Simulation summary

Task: estimate the PET-MAD-S 1.6 (machine-learned potential) result for Sr5PbSe6 (space group P-31m).
Answer: incompressibility 45 GPa

Q: What does DFT (LDA) give for Zn6TeS5 (space group P31m)?
A: The incompressibility is 77 GPa.

Q: What does SevenNet-0 (machine-learned potential) give for Cs4RbAuO2Se (space group P4/mmm)?
A: The incompressibility is 17 GPa.

Q: What does MACE-MPA-0 (machine-learned potential) give for HfFeGe (space group P6_3/mmc)?
A: The incompressibility is 129 GPa.

Q: What does DFT-PBEsol give for MoTiGaC (space group P-3m1)?
A: The incompressibility is 180 GPa.

Q: What does MACE-MPA-0 (machine-learned potential) give for Cd2SiO4 (space group I4/mmm) (on the lattice of Ca2SiO4)?
A: The incompressibility is 161 GPa.
When Cd2SiO4 (thenardite structure, Fddd) is measured, the bulk modulus is 119.5 GPa (high-pressure structure refinement).

Task: estimate the DFT-HSE06 result for Ag6HgGa (space group P4/mmm).
Answer: incompressibility 84 GPa

Q: What does SevenNet-0 (machine-learned potential) give for Sc2Ti2BiSb (space group I4mm)?
A: The incompressibility is 82 GPa.

Task: estimate the PET-OMAD-S (machine-learned potential) result for Mg2Sc2Ti (space group I4/mmm) (remark: doubtful: it relaxed to a cell whose proportions differ from the given one's by over 8%).
Answer: incompressibility 50 GPa

Task: estimate the MACE-MPA-0 (machine-learned potential) result for BeMnTe2 (space group I-42d) (remark: not the ground state).
Answer: incompressibility 48 GPa

Task: estimate the PET-OMat-S (machine-learned potential) result for half-Heusler ErNiSb (space group F-43m).
Answer: incompressibility 93 GPa

Q: What does MEAM (force field) give for Pt7Co (space group I4/mmm) (remark: not the ground state)?
A: The incompressibility is 269 GPa.